1. BaVSbO6 [P-31c, trigonal]: r2SCAN static relative permittivity 24.9
2. NbV3O10 [P-4m2, tetragonal]: r2SCAN (remark: signs depend on the cell's orientation) SHG coefficient d31 -0.41 pm/V
3. Cs2SrPuO6 [Fm-3m, cubic], at 300 K: r2SCAN force from third-order IFCs as % of that from second-order IFCs at classical thermal displacements 16, % of heat-carrying phonon scattering from 4ph processes 12, 100 × κ_C/(κ_P + κ_C) 5
4. C8H8Br2CoN2S2 [C2/c, monoclinic]: r²SCAN+rVV10 and HSE06 static relative permittivity 4.8
5. CdI2-type tin diselenide, Sn 3d core electrons, reference: white tin, in space group 141: r2SCAN BE relative to the VBM 485.28 eV, ΔBE 0.38 eV, initial-state core-level shift -0.35 eV, screening contribution to ΔE_B 0.73 eV
6. ferroelectric tin thiohypodiphosphate: r2SCAN (remark: signs depend on the cell's orientation) r21 -29.6 pm/V, r51 10.8 pm/V, r33 7.67 pm/V, r42 6.78 pm/V, r62 -5.04 pm/V, r31 -3.97 pm/V
7. BaPd2P2 [P4/mmm, tetragonal]: r2SCAN formation energy per atom -0.90 eV/atom
8. Zr2N2Se [P63/mmc, hexagonal]: r2SCAN per-axis rms displacement of Zr atoms from equilibrium at 0 K 0.033 Å, per-axis rms displacement of N atoms from equilibrium at 0 K 0.052 Å, per-axis rms displacement of Se atoms from equilibrium at 0 K 0.038 Å
9. InGaTe3 [Cc, monoclinic]: HSE06 with spin–orbit coupling intrinsic S at T = 600 K (DOS scattering model) 417 μV/K, intrinsic S at T = 900 K (DOS scattering model) 203 μV/K
10. lead(IV) sulfide [Pa-3, cubic], holes in the valence band: r²SCAN with spin–orbit coupling (remark: The undoped crystal's own electrons and holes change the coefficient by 10 μV/K or more up to 10¹⁹ per cm³ at 900 K, and the second set's often at heavier doping and lower temperature too. Those values hang on the gap, and on giving electrons and holes the same relaxation time. r2SCAN usually makes a gap too narrow. HSE06 gives these bands a gap of 1.00 eV) S (300 K, doping 1e+18 cm⁻³) 405 μV/K, S (300 K, doping 1e+19 cm⁻³) 220 μV/K, S (300 K, doping 1e+20 cm⁻³) 83 μV/K, S (300 K, doping 1e+21 cm⁻³) 23 μV/K
11. SiTe [Cmc21], at 600 K: r²SCAN+rVV10 median mean free path of heat carriers 11 nm, median heat-carrier speed 2.1 km s⁻¹, median lifetime of heat-carrying phonons 6.6 ps
12. ScPSe2S2 [P-1]: r²SCAN with spin–orbit coupling intrinsic S at T = 900 K (DOS scattering model) -762 μV/K
13. YNbN2 [P63/mmc], at 600 K: r2SCAN intragrain lattice thermal conductivity along a for a grain size of 100 nm 24 W/(m·K), lattice contribution to the thermal conductivity along b within one grain of size 100 nm 24 W/(m·K), κ_L ∥ c (within one 100 nm grain) 13 W/(m·K)
14. CaZrN2 [R-3m, rhombohedral], at 300 K: r2SCAN median mean free path of heat carriers 21 nm, median heat-carrier speed 4.2 km s⁻¹, median lifetime of heat-carrying phonons 4.5 ps
15. ceria (cerium dioxide) [Fm-3m, cubic], holes in the valence band: HSE06 with spin–orbit coupling S (600 K, doping 1e+18 cm⁻³) 846 μV/K, S (600 K, doping 1e+19 cm⁻³) 648 μV/K, S (600 K, doping 1e+20 cm⁻³) 450 μV/K, S (600 K, doping 1e+21 cm⁻³) 256 μV/K
16. GeIrTe [P21/c, monoclinic], mobile electrons: HSE06 with spin–orbit coupling S (900 K, doping 1e+18 cm⁻³) -749 μV/K, S (900 K, doping 1e+19 cm⁻³) -561 μV/K, S (900 K, doping 1e+20 cm⁻³) -366 μV/K, S (900 K, doping 1e+21 cm⁻³) -181 μV/K